Measurements on IrBr3 (C2/m) find a formation enthalpy of -177.8 kJ/mol (298.15 K). We ran r²SCAN+rVV10 on IrBr<sub>3</sub> (space group C2/m, monoclinic) (remark: doubtful: it includes the strain energy of another functional's geometry) and found that its E<sub>form</sub> is -0.62 eV atom⁻¹.

We ran PBEsol on the (11-20) surface of wurtzite MgTe (space group P6<sub>3</sub>mc, hexagonal) (6.8 Å slab) and found that its ionization energy is 5.80 eV.

When the (110) surface of delta-TiH<sub>2</sub> (space group Fm-3m, cubic) (4.7 Å slab) is calculated with PBE, the surface energy γ is 1.58 J/m².

We ran r2SCAN on AlIn<sub>2</sub>NP<sub>2</sub> (space group Pm, monoclinic) and found that its E<sub>form</sub> is -0.36 eV atom⁻¹.